We ran r²SCAN+rVV10 on the reaction SnCl4(g) → SnCl3* + Cl* (dissociative adsorption; SnCl3 goes to the Sn atom and Cl to the Ge atom) at neighbouring atoms of two dimers in one row (bare Ge and bare Sn) on otherwise hydrogen-terminated Ge(001) 2x1 surface (cell cross-section 2.56 nm² parallel to the surface) and found that its length of the new Sn-Sn bond in the product is 2.82 Å and its length of the new Cl-Ge bond in the product is 2.19 Å.